formula & symmetry & case & method & B–C nearest-neighbour bond length for charge +1 [Å] & B–C nearest-neighbour bond length for charge -1 [Å] \\
\hline
4H-SiC & P6₃mc & Bᵢ & DFT-r2SCAN & 1.73 & 1.45 \\